Calculated properties

Task: estimate the bond-order (force field) result for CdZn2Te3 (space group P3m1) (uniaxial strain ∥ [1-100]: +1%).
Answer: volume 29.6 Å^3/atom

Task: estimate the GW (G0W0@PBEsol) result for anatase (TiO2) (uniaxial strain ∥ [110]: -1%).
Answer: calculated minimum direct band gap 4.078 eV
Experimentally, unstrained TiO2 (anatase, I41/amd) has a smallest direct gap of 3.5 eV.

Q: What does PBEsol give for KScHf2O6 (space group P4/mmm)?
A: The volume is 13.0 Å^3/atom.

Task: estimate the LAK result for ordered Mg0.75Zn0.25S (space group C2/m) (+1.2% equibiaxial strain in (010)).
Answer: calculated bandgap 2.43 eV